Ru substituting for Al at the RuAl(110)/Ti-terminated TiN(111) coincidence interface, 1 antisite/1.64 nm², 13:21 surface-cell match, twist angle 11.3°, strain in TiN of 1.7% and -1.2% / RPBE (remark: the same calculation in r2SCAN missed its lab check; an idealized interface, with no sites tried inside the TiN; the conductor would break within itself first) / change in work of separation per antisite atom from the Rice–Wang model, antisite on the RuAl fracture surface, negative for embrittlement: 0.48 eV
reaction TiI4* + SiH3* → TiI3* + SiH3I* on the Si/Ti-terminated Ti5Si3(0001) surface / harmonic transition-state theory on r2SCAN+rVV10//rev-vdW-DF2 (remark: the same calculation in rev-vdW-DF2 missed its lab check on barriers; run without spin, with rev-vdW-DF2's change with spin added; the program warned about an electronic state; an adsorbate has partly split) / lg(k<sub>rev</sub>/s⁻¹) at 300 °C, site-normalised, unit coverages: -4.5
Heusler YPd<sub>2</sub>Sn, r²SCAN geometry / HSE06 + Boltzmann transport with a constant relaxation time (remark: the same calculation in r2SCAN missed its lab check on Hall coefficients for a constant mean free path; the lattice has imaginary phonons at 295 K in one or more functionals) / 295 K ordinary Hall coeff. (low field, − for electrons, + for holes): 3.46 ×10⁻¹⁰ m³/C
InGaZnO<sub>4</sub> (#10), S<sub>O</sub>, cation-ordered structure, O site coordinated by 1 Ga + 3 In, average distance 2.15 Å, total magnetic moment 1 μB for q = +5 and 0 μB for q = +4, metastable configuration for q = +4 / HISS (remark: it has rearranged away from the named sites; one charge is never the lowest (negative U); an unsure charge correction; from an extrapolated curve; such barriers missed their lab check, and real ones can be far lower) / classical barrier for electron capture at charge state +5 (configuration-coordinate diagram): 0.25 eV
SrNiGe (#62), after r2SCAN structural relaxation, unit cell with b < a < c / LAK / average carrier speed at the Fermi level: 3.21 ×10⁵ m/s
reaction cyclo[CH2CHCHCHCHCH]* → C6H6* + H* on Si-terminated C49-TiSi2(021) (axes a < c < b) / harmonic transition-state theory on r2SCAN+rVV10//rev-vdW-DF2 (remark: the same calculation in rev-vdW-DF2 missed its lab check on barriers) / lg(k<sub>rev</sub>/s⁻¹) at 300 °C, site-normalised, unit coverages: 2.1
a-InGaZnO (In:Ga:Zn = 2:1:1), O atom (bonded to 2 In, 1 Ga and 1 Zn; 3.84 Å from the defect) at an O vacancy (charge +2; the missing O was bonded to 4 In; nearest metals In at 2.1 Å, In at 2.5 Å, In at 2.6 Å, In at 2.7 Å and Zn at 3.6 Å) / LAK on r2SCAN geometries (remark: such values missed their lab check; a learned potential made the glass) / ¹⁷O QCC (C_Q): 2.28 MHz
wurtzite AlN containing 20.8 at.% scandium relative to total cations, no applied stress, one SQS realization with cell contents Al<sub>38</sub>Sc<sub>10</sub>N<sub>48</sub> / HSE06 hybrid DFT / static dielectric constant in the c-plane, strain-clamped: 8.71 / static k value along c at fixed strain: 11.26